- L11 PtCu, (10-10) facet, 4.7 Å film: vdW-DF-C09 (remark: doubtful: it includes the strain energy of another functional's geometry) surface energy per unit area 2.5 J/m^2